Computed values

zinc-blende GaAs, complex of Te on the As site and a H interstitial, minimum-energy configuration at every charge state by DFT-HSE06 => ΔE_f (q = 0) at a hydrostatic volume change ΔV/V_0 = -1.5% 103 meV, ΔE_f (q = 0) at a hydrostatic volume change ΔV/V_0 = +1.5% -101 meV, formation energy shift for q = 0 under -2% in-plane biaxial strain on (001), energetically preferred orientation 160 meV, formation energy shift for q = 0 under +2% in-plane biaxial strain on (001), energetically preferred orientation -153 meV, formation energy at -1% strain under [110] uniaxial stress relative to the unstrained crystal, charge state 0, energetically most favourable orientation 36 meV, formation energy at +1% strain under [110] uniaxial stress relative to the unstrained crystal, charge state 0, energetically most favourable orientation -41 meV
ordered In0.125Al0.875N [Cm, #8], Si interstitial, chemically ordered alloy by r2SCAN with HSE06 band edges (remark: a lower state may be missing) => zero-phonon line for hole capture in charge state 0 3.03 eV, d_FC (hole capture, initial charge state 0) 0.61 eV, average phonon energy ⟨ħω⟩ for hole trapping at a defect of charge 0 79 meV, lower-bound Huang-Rhys factor for capture of a hole by the defect with charge 0 7.7, ΔE_b (classical, nonradiative hole capture, q = 0) 2.38 eV, 300 K emission peak width (FWHM) for capture of a VBM hole by the 0 charge state 0.54 eV
AlN(10-10) with all Al on-top sites singly occupied by NH2 and all N on-top sites by H, band of the antisymmetric N-H stretch of NH2 bonded to Al and Hf (one mode per cell) at the reacting site before the step N-H* + N-Hf(NH2)3* → (N)2Hf(NH2)2* + NH3 (earlier: HfCl4 binds at N-H and loses Cl as HCl, then NH3 replaces the grafted group's Cl with NH2, releasing HCl (three times)), cell area 0.9 nm² by r2SCAN+rVV10 (remark: not checked against measurements) => infrared intensity I_⊥ (per cell, field perpendicular to the surface plane) 0.1 km/mol
amorphous In2O3, In atom (neighbours O at 2.09, 2.11, 2.21, 2.23, 2.30 and 2.42 Å; nearest metal In at 3.06 Å; 4.39 Å from the defect) at an O vacancy holding one H (charge 0; as H on metal; the missing O was bonded to 4 In; nearest metals In at 2.4 Å, In at 2.5 Å, In at 2.5 Å, In at 2.5 Å and In at 2.6 Å) by DFT-r2SCAN (remark: not checked against measurements; a learned potential made the glass; it may ionize in a larger cell; this method's Ga and In couplings were 30 to 70% too small in two measured radicals; the isotropic part lacks core polarization; this form is never the stable one in HSE06) => isotropic hyperfine interaction with the indium-115 nucleus 91.9 MHz, weakest principal hyperfine coupling to the indium-115 nucleus 89.3 MHz, principal ¹¹⁵In hyperfine coupling constant of intermediate magnitude 89.4 MHz, ¹¹⁵In hyperfine interaction along the principal axis of strongest coupling 96.8 MHz
zinc-blende ZnSe [F-43m], C on Se's site, charge -2, no free-carrier scattering, 1e20 defects/cm³ by HSE06 (partly with r2SCAN force constants) + T-matrix and Boltzmann transport (remark: the same calculation in r2SCAN missed its lab check on dopants that give free carriers; the defect's scattering is probably a little low) => κ_L (300 K, boundary MFP 20 nm) 3.24 W m-1 K-1, κ_L (300 K, boundary MFP 100 nm) 6.08 W m-1 K-1, κ_L (300 K, boundary MFP 1000 nm) 10.1 W m-1 K-1
Si2N2O [Cmc21, #36], Bi on the Si site, total magnetic moment 1 μB for q = 0 and 0 μB for q = -1 by DFT-HSE06 => acceptor ionization energy (-1/0) 2.48 eV, charge-state transition level (-1/0) under the CBM 4.11 eV
ordered Hf0.5Zr0.5O2 [Pc, #7], O self-interstitial, total magnetic moment 0 μB for q = 0 and 1 μB for q = -1 by HISS (remark: one charge is never the lowest (negative U); this method missed its lab check) => acceptor ionization energy (-1/0) 3.56 eV, charge-state transition level (-1/0) under the CBM 2.93 eV
amorphous In-Ga-Zn oxide (In:Ga:Zn = 3:1:2), O atom (bonded to 1 In, 1 Ga and 1 Zn; 3.14 Å from the defect) at an O vacancy holding one H (charge -1; as H on metal; the missing O was bonded to 1 In and 2 Zn; nearest metals Zn at 1.8 Å, In at 1.9 Å, Zn at 1.9 Å, In at 3.1 Å and Ga at 3.5 Å) by DFT-r2SCAN (remark: not checked against measurements; a learned potential made the glass; it may ionize in a larger cell; metals trap two of the electrons, and in HSE06 such forms are almost never as stable as charge +1; without the cell's charged background, about 0.2 eV higher per unit of positive charge; with the core hole its sign may differ) => initial-state O 1s core-level shift (CLS) from the mean O binding energy in the defect-free film -0.18 eV, initial-state O 1s core-level binding energy shift relative to the same atom in the defect-free structure 0.05 eV